Formula & Case & Theory & Remark & Δc/c upon cell relaxation [%] & Strain normal to the c axis if the cell were allowed to relax [%] & Relative change in lattice parameter per unit dopant concentration [Å3] & Calculated ΔE_g from dopant-induced strain only [eV] \\
\hline
InGaZnO4 (R3m) with B on 6.25% of the In sites (7.7×10²⁰ cm⁻³) & crystal with Ga and Zn in separate layers, periodic array of neutral dopants, at the undoped r2SCAN lattice, site symmetry 3m & r²SCAN & not checked against measurements; another form is close in energy, and other methods may prefer it & 0.262 & -0.316 & -1.61 & 0.005 \\